Calculated properties

Task: estimate the rev-vdW-DF2 result for the band of the O-H stretch of weakly hydrogen-bonded OH bonded to Mg and Si (one mode per cell) at the reacting site after the step Mg-O-H* + Hf(NMe2)4 → Mg-O-Hf(NMe2)3* + HNMe2 (earlier: MgCp2 binds at O-H and loses Cp as CpH, then H2O replaces the grafted group's Cp with OH, releasing CpH) on α-cristobalite SiO₂(101) slab bearing 4.9 single silanols (≡Si-OH) per square nanometer of surface (cell area 1.6 nm²) (remark: not checked against measurements; the product may have lower forms).
Answer: infrared intensity (per cell, field normal to the surface) 2.0 km/mol